Calculated properties

At the r²SCAN level, an O atom (bonded to 2 Ga and 2 Zn; 3.51 Å from the defect) at an O vacancy (charge +2; the missing O was bonded to 2 Ga and 1 Zn; nearest metals Ga at 2.1 Å, Ga at 2.7 Å, Zn at 2.7 Å, Ga at 3.4 Å and Zn at 3.9 Å) in amorphous InGaZnO4 (cooled at 270 K/ps) (remark: not checked against measurements; a learned potential made the glass; without the cell's charged background, about 0.2 eV higher per unit of positive charge; with the core hole its sign may differ) shows an initial-state O 1s binding-energy shift (relative to its element's mean in the defect-free film) of 1.05 eV and an initial-state O 1s binding-energy shift (relative to the same atom without the defect) of 0.24 eV.